First-principles data

When NbPtGe (#62) is calculated with r2SCAN meta-GGA, the second-highest principal plasma energy divided by the highest is 0.98, the integrated solar absorptance A_sol of an optically flat surface is 47 %, the visible light transmission (VLT) at 10 nm film thickness is 20 %, the localized surface plasmon resonance quality factor −ε1/ε2 at 633 nm is 0.00, the reflectivity at 633 nm is 51 % and the polarization contrast in reflectance at 633 nm is 7 points. When a (120)-oriented surface of CaUPt2Ge2 (#31) is calculated with r2SCAN meta-GGA, the surface energy γ is 1.16 J m-2. We ran derived from AMSET without the carriers' screening of phonons (r2SCAN's bands fitted to HSE06's, with spin-orbit coupling), and from the phonons' Boltzmann equation (r2SCAN+rVV10) on BaZnS2 (#62) and found that its peak p-type ZT at 600 K with the lattice thermal conductivity scaled from 300 K is 0.231. When TaCo3Ga2 (#164) is calculated with r2SCAN meta-GGA, the ΔEf is -0.28 eV/atom. We ran r2SCAN+rVV10 on the (100) surface of Te2BrCl (C2/m) and found that its surface energy γ is 0.18 J m-2. When Cu(ClO3)2 (P21) is calculated with r2SCAN+U, the computed VBM–CBM gap is 2.00 eV. When SrGa4O7 (C2/c) is calculated with r2SCAN+rVV10, the bulk modulus K is 103 GPa. We ran r2SCAN meta-GGA on Tb3Ni6Ga2 (Im-3m) and found that its crystal density is 9.31 g/cm^3, its E_compound − E_competing phases is -13 meV atom⁻¹ and its electronic DOS g(EF) is 0.69 per eV per atom. When NdMo6S8 (#148) (wavelength: 633, thickness: 10) is calculated with r2SCAN+rVV10, from the optical spectrum, the Drude plasma energy ħω_p is 1.48 eV. We ran r2SCAN+U on Rb2NaMnF6 (#139) and found that its rigidity modulus is 27 GPa and its Young's modulus E is 67 GPa. We ran r2SCAN+rVV10 on GaAlTe3 (#9) and found that its cell volume per atom is 31.4 Å³/atom. When Ti3Si2 (#127) is calculated with r2SCAN meta-GGA, the product λ⟨ω²⟩ of EPC constant and mean square phonon frequency in r2SCAN, with any SOC correction is 316 meV² and the ω_log (r2SCAN, with any SOC correction) is 27.8 meV. When defect chalcopyrite ZnGa2Te4 (temperature: 300) is calculated with Boltzmann equation in r2SCAN, the mean phonon thermal conductivity at 300 K calculated with the r2SCAN functional is 5.63 W/m·K, the worst-direction phonon thermal conductivity kph at 300 K (Boltzmann transport, r2SCAN) is 5.34 W/m·K, the ratio of maximum to minimum directional lattice thermal conductivity at 300 K from the Boltzmann transport equation with the r2SCAN functional is 1.17, the mean relative spectral width of the phonon modes at 300 K from Boltzmann transport theory at the r²SCAN level is 0.80 % and the ratio of coherence conductivity κc to total lattice thermal conductivity κL at 300 K (BTE with the r2SCAN functional) is 1.00 %. We ran r2SCAN meta-GGA on the (210) surface of CoBe (Pm-3m) and found that its surface energy γ is 2.57 J m-2. When ordered Sc0.25Al0.75N (#8) is calculated with r2SCAN meta-GGA, the largest eigenvalue of κ_lat (r2SCAN, phonon BTE, T = 300 K) is 108.78 W/m·K. We ran r2SCAN meta-GGA on Sc8HfN6 (#148) and found that its cell volume per atom is 14.1 Å³/atom. When ordered CuIn0.5Al0.5SeS (#5) is calculated with HSE06 hybrid DFT, the computed VBM–CBM gap is 1.74 eV. When SrLa2O4 (#64) (gap: G0W0, wavelength: 193, period: 100, width: 30, height: 150) is calculated with r2SCAN with the gap of G0W0 from r2SCAN, with independent particles, the thin-film refractive index (n) at λ = 193 nm is 2.54 and the film k at 193 nm is 0.20. We ran r2SCAN+rVV10 on SnS2 (#205) and found that its crystal density is 4.85 g/cm^3, its E_compound − E_competing phases is 233 meV atom⁻¹, its cohesive energy of the solid is 3.49 eV/atom and its electronic DOS g(EF) is 0.04 per eV per atom. In the lab, SnS2 (P-3m1) shows a cohesive energy of 3.49 eV per atom (heats of formation). In the lab, SnS2 (α) shows a density of 4.5 g/cm³. When Ti3Nb2Mo (C2/m) (spin-orbit: if heavy) is calculated with r2SCAN meta-GGA, the electrical resistivity of a square nanowire 8 nm wide at 300 K (r2SCAN, with any SOC correction) is 65.7 micro-ohm cm. When Y2Cr3O12 (#70) is calculated with r2SCAN+U, the crystal density is 3.69 g/cm^3 and the E_compound − E_competing phases is 13 meV atom⁻¹. We ran r2SCAN+rVV10 on HfSnSe3 (#62) and found that its cell volume per atom is 26.8 Å³/atom. When the (0001) surface of GeSbTe3 (R3m) is calculated with r2SCAN+rVV10, the surface energy γ is 0.19 J m-2. We ran r2SCAN+U on Ga2Al2Sb2O9 (#55) and found that its rigidity modulus is 70 GPa and its Young's modulus E is 175 GPa.